Calculated properties

* BeNi3Si4 (P-1, triclinic): DFT-r2SCAN calculated VBM–CBM gap 0.00 eV
* ScGaSiO5 (Cc): DFT-r2SCAN calculated VBM–CBM gap 4.21 eV